Simulation summary

Calculations on triclinic Pb₂MnNbO₆ (P1) with r2SCAN+U+rVV10 yield a highest magnetic moment on any atom of 3.29 Bohr magnetons, a volume magnetization μ_0M of 0.00 T and an energy of the lowest non-ferromagnetic order relative to the ferromagnetic state of -7 meV per magnetic atom.

Calculations on hexagonal CaAlSi (P6₃/mmc) with r2SCAN yield a volume per atom of 22.4 Å³ per atom.